Computed values

[PBEsol] Si: the Si(001) surface with 1 C, 2 F and 1 H added, and 1 Si removed, structure f2ffee: E − E_initial = -6.93 eV